Simulation summary

With r2SCAN+rVV10, we obtain for the reaction Zn-O + HF → Zn-F + H-O of one molecule with one Zn-O bond in amorphous InGaZnO4 (at one 1.97 Å bond picked as typical, with the attacked Zn bonded to 5 O, and the leaving O to 1 Ga, 1 Zn and 1 In at angles of 99° and 126° to the bond) (remark: this method missed its lab check on reaction energies; a learned potential made the glass; other bonds change too; the search is unsure in glasses with a metal; the molecule falls apart with no barrier; the attacked bond doesn't fully break; includes a lasting rearrangement of the glass) an energy of reaction from the separated gas molecule and glass, negative when energetically favored of -0.23 eV.